At the DFT (r2SCAN) level, the (110) surface of Fe5Co4Ge (C2/m) shows a specific surface energy of 2.5 J/m^2.